As2SSe2 (space group R-3m), -3% biaxial strain in the (0001) plane by vdW-DF-cx -> lowest optical phonon frequency at Γ (imaginary shown as negative) 65.35 cm^-1
CuAgGe2N2O2 (space group Pm) by DFT-HSE06 -> calculated energy gap 2.24 eV
Ta2WSiC4 (space group P3m1), +1.6% biaxial strain in the (0001) plane, other dimensions held by DFT-PBEsol -> lowest optical phonon frequency at Γ (imaginary shown as negative) 56.54 cm^-1
ScI3 (scandium triiodide) (space group R-3), +1.5% biaxial strain in the (0001) plane by DFT (LDA) -> lowest optical phonon frequency at Γ (imaginary shown as negative) 44.16 cm^-1